formula, space group, system, functional, remark, ΔEf [eV]
Ag2 Bi1 O3, "Pc, no. 7", "neutral Ag-site vacancy (VAg) (site 1 of 4), 24-atom supercell, referenced to the pure elements", MACE-MPA-0 (machine-learned potential), doubtful, 0.63
Cd2 Hg1 Te4 Zn1, "P3m1, no. 156", "neutral Hg on the Zn site (HgZn), 32-atom supercell, referenced to the pure elements", PET-MAD-S 1.6+D3(BJ) (machine-learned potential), -, 0.61
C5 Si3 V2, "P3m1, no. 156", "neutral C on the Si site (C_Si) (site 2 of 3), 40-atom supercell, referenced to the pure elements", MACE-MPA-0 (machine-learned potential), -, 3.96
MnCr₂O₄ (manganese chromite), "I4₁md, no. 109", "neutral Cr-site vacancy (VCr), 28-atom supercell, referenced to the pure elements", BLYP, doubtful: it includes the strain energy of another functional's geometry, 3.43
CrGaO3, R3c, "neutral O vacancy, 40-atom cell, from the pure elements", LDA, doubtful: it includes the strain energy of another functional's geometry, 5.33
Nb1 Se4 W1, "P6̄m2, no. 187", "neutral Se-site vacancy (VSe) (next to 3 Nb), 24-atom supercell, referenced to the pure elements", rev-vdW-DF2, doubtful: it includes the strain energy of another functional's geometry, 2.44
ordered Sn₀.₅Ge₀.₅O₂, "Cmmm, no. 65", "neutral O-site vacancy (VO) (next to 1 Ge and 2 Sn), 24-atom supercell, referenced to the pure elements", PBEsol, -, 3.88
ordered InP₀.₂₅As₀.₇₅, "R3m, no. 160", "neutral As-site vacancy (VAs) (site 2 of 3), 32-atom supercell, referenced to the pure elements", PBE, -, 2.26
YLuTa2O8, C2, "neutral Ta interstitial, 24-atom cell, from the pure elements", r²SCAN, -, 5.18
BP (boron phosphide), "P6₃/mmc, no. 194", "neutral B-site vacancy (VB), 48-atom supercell, P-rich conditions", MACE-MPA-0 (machine-learned potential), doubtful: it includes the strain energy of another functional's geometry, 2.19
Ag6ZnIn, P4/mmm, "neutral Zn-on-In antisite, 32-atom cell, from the pure elements", PBEsol, doubtful: it includes the strain energy of another functional's geometry, 0.39
Cd1 Se1 Sn1 Te1, "R3m, no. 160", "neutral Te-site vacancy (VTe), 28-atom supercell, referenced to the pure elements", r²SCAN, -, 1.80
C3 Mo2 W1, "P6̄m2, no. 187", "neutral C-site vacancy (VC) (next to 6 Mo), 24-atom supercell, referenced to the pure elements", LDA, doubtful: it includes the strain energy of another functional's geometry, 2.69
F2 H1 Li1, "R3̄m, no. 166", "neutral H-site vacancy (VH), biaxial ε∥ = -2%, (0001) plane in the ordered lattice's basis, cell size 32 atoms, μi at pure-element values", r2SCAN+D3(BJ), doubtful: it includes the strain energy of another functional's geometry, 4.09
C15 TiCo2, Fd-3m, "neutral Co vacancy, 24-atom cell, Ti-rich", PET-OMat-S (machine-learned potential), -, 1.31
Hf2 O8 Si1 Sn1, "I4̄m2, no. 119", "neutral Sn-site vacancy (VSn), 48-atom supercell, referenced to the pure elements", PBEsol, -, 10.08
Bi1 Ir2 Nb1 S8, -, "neutral Ir-site vacancy (VIr) (site 2 of 2) in a sheet, 36-atom supercell, referenced to the pure elements", r²SCAN, -, 4.14
Au3 Cu3 Sn2, "Amm2, no. 38", "neutral H interstitial (Hᵢ), 32-atom supercell, referenced to the pure elements", r²SCAN, doubtful: it includes the strain energy of another functional's geometry, 1.09
demicheleite-(Br) (bismuth sulfobromide), -, "neutral S on the Br site (SBr), 24-atom supercell, referenced to the pure elements", r2SCAN+D4, doubtful: it includes the strain energy of another functional's geometry, 2.19
ZrTiN2, R-3m, "neutral Zr-on-Ti antisite, 32-atom cell, from the pure elements", PET-OMat-S (machine-learned potential), -, 0.00
Al1 C4 Si1 Ti6, "P6̄m2, no. 187", "neutral C-site vacancy (VC) (site 2 of 2), 48-atom supercell, referenced to the pure elements", PBEsol, -, 2.36
SnSiGe2, P-4m2, "neutral O interstitial, 32-atom cell, from the pure elements", PBE, -, -2.31
Al1 Ga1 In4 N6, "Cm, no. 8", "neutral N self-interstitial (Nᵢ), 36-atom supercell, referenced to the pure elements", LDA, doubtful: it includes the strain energy of another functional's geometry, 1.99
Br3 H2 K1 O1, "Pc, no. 7", "neutral Br-site vacancy (VBr) (site 3 of 3), 28-atom supercell, referenced to the pure elements", PBEsol, -, 1.16
chalcopyrite lithium indium telluride, "I4̄2d, no. 122", "neutral In-site vacancy (VIn), 32-atom supercell, referenced to the pure elements", PBE, -, 3.75
cotunnite-type SrH2, Pnma, "neutral Li interstitial, 24-atom cell, H-rich", r2SCAN+rVV10, doubtful: it includes the strain energy of another functional's geometry, 1.81
O3-NaRhO₂, -, "neutral H interstitial (Hᵢ), 28-atom supercell, referenced to the pure elements", SevenNet-0 (machine-learned potential), -, 0.29
epsilon-FeSi, P213, "neutral Si vacancy, 32-atom cell, Si-rich", PBE, -, 2.90
Ge2 Se1 Sn1 Te2, "P3m1, no. 156", "neutral Sn on the Ge site (SnGe) (6-fold site), 24-atom supercell, referenced to the pure elements", RPBE, doubtful: it includes the strain energy of another functional's geometry, -0.14
KBBF (KBe₂BO₃F₂), "R32, no. 155", "neutral K-site vacancy (VK), 36-atom supercell, referenced to the pure elements", MACE-MPA-0+D3(BJ) (machine-learned potential), -, 4.92
wurtzite aluminum nitride, "P6₃mc, no. 186", "neutral Al-site vacancy (VAl), 36-atom supercell, Al-rich conditions", PBE, doubtful: it includes the strain energy of another functional's geometry, 9.16
Bi1 In7, "P6̄m2, no. 187", "neutral In-site vacancy (VIn) (site 3 of 3), 24-atom supercell, In-rich conditions", r²SCAN, doubtful: it includes the strain energy of another functional's geometry, 0.27